Simulation summary

We ran r2SCAN on PBEsol geometries on randomly placed Mg atoms on Ta sites in cubic Ta (Im-3m, No. 229) (6.0 defects per 100 lattice sites) and found that its electronic density of states at the Fermi energy, N(E_F) is 1.1 states/(eV atom).